DFT results

distorted-rutile NbO$_2$ (space group I4$_1$/a), bromine-on-oxygen substitution, occupying 16f with 3 Nb neighbours at an average 2.04 Å / DD-RSH-CAM / nearest-neighbour distance d$_{NN}$ of Br (neighbour: Nb), charge +1: 2.48 Å / Br off-site displacement, q = +1: 0.09 Å / nearest-neighbour distance d$_{NN}$ of Br (neighbour: Nb), charge 0: 2.48 Å / Br off-site displacement, q = 0: 0.11 Å